{"formula": "ZrO2 in the tetragonal P42/nmc phase with 6.25% silicon and 6.25% tin substitution on the cation sublattice", "case": "relaxed lattice parameters and positions (zero stress), one Zr28Si2Sn2O64 SQS, no configurational averaging", "xc": "r2SCAN+rVV10", "remark": "the tetragonal cell is distorted, and is tetragonal only on average", "mean Bader charge of Si [e]": 3.31, "mean Bader charge of Zr [e]": 2.70, "mean Bader charge of Sn [e]": 2.61, "mean Bader charge of O [e]": -1.36}
{"formula": "antipolar orthorhombic (Pbca) HfO2 with Si on 12.5% of the cation sites, with the dopants clustered on neighbouring sites", "case": "Hf28Si4O64 supercell, zero stress", "xc": "r2SCAN+rVV10", "mean Bader charge of Si [e]": 3.30, "mean Bader charge of Hf [e]": 2.73, "mean Bader charge of O [e]": -1.40}
{"formula": "Si-doped polar orthorhombic HfO2 (Pca2₁) with Si on 6.25% of cation sites", "case": "-2% biaxial strain relative to the polar phase's (111) plane, lowest-energy orientation for this phase, one Hf30Si2O64 SQS cell", "xc": "r2SCAN+rVV10", "mean Bader charge of Si [e]": 3.31, "mean Bader charge of Hf [e]": 2.72, "mean Bader charge of O [e]": -1.38}
{"formula": "Hf0.5Zr0.5O2 with the monoclinic P21/c structure and 6.25% cationic substitution by Si", "case": "+3% biaxial strain relative to the polar phase's (001) plane, lowest-energy orientation for this phase, one Hf15Zr15Si2O64 SQS cell", "xc": "r2SCAN+rVV10", "mean Bader charge of Si [e]": 3.29, "mean Bader charge of Hf [e]": 2.72, "mean Bader charge of Zr [e]": 2.68, "mean Bader charge of O [e]": -1.37}
{"formula": "P42/nmc tetragonal ZrO2 containing 6.25% silicon on the metal sites", "case": "-2% biaxial strain relative to the polar phase's (111) plane, lowest-energy orientation for this phase, one Zr30Si2O64 SQS cell", "xc": "r2SCAN+rVV10", "mean Bader charge of Si [e]": 3.31, "mean Bader charge of Zr [e]": 2.69, "mean Bader charge of O [e]": -1.37}
{"formula": "tetragonal P42/nmc phase of ZrO2 with 12.5% Si on cation sites, the dopants filling neighbouring cation planes one after another, planes normal to the polar phase's b axis", "case": "Zr28Si4O64 supercell, zero stress", "xc": "r2SCAN+rVV10", "mean Bader charge of Si [e]": 3.31, "mean Bader charge of Zr [e]": 2.71, "mean Bader charge of O [e]": -1.39}
{"formula": "amorphous Ta40W35Si25", "case": "without spin", "xc": "r2SCAN meta-GGA", "remark": "a learned potential made the glass", "mean Bader charge of Si [e]": -0.92, "mean Bader charge of Ta [e]": 0.78, "mean Bader charge of W [e]": -0.23}
{"formula": "antipolar orthorhombic (Pbca) ZrO2 with Si on 18.8% of the cation sites", "case": "stress-free, one quasi-random Zr26Si6O64 cell", "xc": "r2SCAN+rVV10", "mean Bader charge of Si [e]": 3.30, "mean Bader charge of Zr [e]": 2.69, "mean Bader charge of O [e]": -1.40}